First-principles data

La2Au4InGa3 (#115) was studied in r2SCAN, where its abs. cross section per particle volume (small sphere in water, 400–700 nm) equals 22 μm²/μm³ and its abs. cross section per particle volume (small sphere in water, 700–1350 nm) equals 6.0 μm²/μm³.
Within r2SCAN, half-Heusler MgPdSb (#216) is found to have an abs. cross section per particle volume (small sphere in water, 400–700 nm) of 25 μm²/μm³ and an abs. cross section per particle volume (small sphere in water, 700–1350 nm) of 6.7 μm²/μm³.
Rh5Be6Zn (#71) was studied in r2SCAN, where its abs. cross section per particle volume (small sphere in water, 400–700 nm) equals 15 μm²/μm³ and its abs. cross section per particle volume (small sphere in water, 700–1350 nm) equals 6.6 μm²/μm³.
Within r2SCAN, SrHf3As4 (P63/mmc) is found to have an abs. cross section per particle volume (small sphere in water, 400–700 nm) of 13 μm²/μm³ and an abs. cross section per particle volume (small sphere in water, 700–1350 nm) of 11 μm²/μm³.
Within r2SCAN, ZrTi3Sb4 (#146) is found to have an abs. cross section per particle volume (small sphere in water, 400–700 nm) of 12 μm²/μm³ and an abs. cross section per particle volume (small sphere in water, 700–1350 nm) of 5.0 μm²/μm³.
Ti2CBi (#59) was studied in r²SCAN+rVV10, where its abs. cross section per particle volume (small sphere in water, 400–700 nm) equals 12 μm²/μm³ and its abs. cross section per particle volume (small sphere in water, 700–1350 nm) equals 5.3 μm²/μm³.
Zr2TiAgN (#123) was studied in r2SCAN, where its abs. cross section per particle volume (small sphere in water, 400–700 nm) equals 16 μm²/μm³ and its abs. cross section per particle volume (small sphere in water, 700–1350 nm) equals 5.1 μm²/μm³.
Within r2SCAN, ScMg5Cu6 (#65) is found to have an abs. cross section per particle volume (small sphere in water, 400–700 nm) of 18 μm²/μm³ and an abs. cross section per particle volume (small sphere in water, 700–1350 nm) of 2.7 μm²/μm³.
Within r²SCAN+U, Sr2FeAlO6 (#225) is found to have an abs. cross section per particle volume (small sphere in water, 400–700 nm) of 24 μm²/μm³ and an abs. cross section per particle volume (small sphere in water, 700–1350 nm) of 3.3 μm²/μm³.
Sc2NiPd (#225) was studied in r2SCAN, where its abs. cross section per particle volume (small sphere in water, 400–700 nm) equals 25 μm²/μm³ and its abs. cross section per particle volume (small sphere in water, 700–1350 nm) equals 8.2 μm²/μm³.
Within r2SCAN, La3Ag2Ga7 (#166) is found to have an abs. cross section per particle volume (small sphere in water, 400–700 nm) of 11 μm²/μm³ and an abs. cross section per particle volume (small sphere in water, 700–1350 nm) of 3.4 μm²/μm³.
Zr3Co3Zn (#63) was studied in r2SCAN, where its abs. cross section per particle volume (small sphere in water, 400–700 nm) equals 13 μm²/μm³ and its abs. cross section per particle volume (small sphere in water, 700–1350 nm) equals 4.0 μm²/μm³.